Calculated properties

Ti3NbC2N2 in Pm, neutral Nb-on-Ti antisite defect (NbTi) (site 2 of 4), 32-site supercell / r2SCAN+SOC / density of states within about 0.4 eV of the Fermi level: 0.346 states/eV per atom
CsKPb2Bi2 in Cm, As substituting for Bi, 1 in 12 / vdW-DF-cx / density of states within about 0.4 eV of the Fermi level: 0.152 states/eV per atom
AuSbTe2 in Cmmm, Bi incorporated on the Te sublattice (BiTe), 1 in every 16 substituted / HSE06 / density of states within about 0.4 eV of the Fermi level: 0.395 states/eV per atom
Fe11Si5 in Pm-3m, Mo incorporated on the Fe sublattice (MoFe) (next to 3 Fe and 5 Si), 1 in every 22 substituted / PBEsol / density of states within about 0.4 eV of the Fermi level: 0.781 states/eV per atom / spin polarisation near the Fermi level: 30.24 % / net spin moment of the cell: 22.94 μB / largest spin moment on one atom: 2.553 μB
CdPd8Te6 in P1, widely separated impurity pair / r2SCAN / density of states within about 0.4 eV of the Fermi level: 0.470 states/eV per atom
Sn4GeSi9 in Cm, neutral Sn vacancy (VSn) (site 1 of 4), 42-site supercell / HSE06 / density of states within about 0.4 eV of the Fermi level: 0.130 states/eV per atom
Ti2V2Cu in Fmmm / BEEF-vdW / density of states within about 0.4 eV of the Fermi level: 1.258 states/eV per atom
Mg2RuIn in Cmcm / r2SCAN / density of states within about 0.4 eV of the Fermi level: 0.530 states/eV per atom